imidazole adsorbed on Ru(0001), with a quarter layer of O in hcp hollows (2×2), coverage 0.99 per nm², intact
functional: r²SCAN+rVV10
shortest bond from adsorbate N to surface Ru: 2.17 Å
largest change in C-N bond length on adsorption: -0.016 Å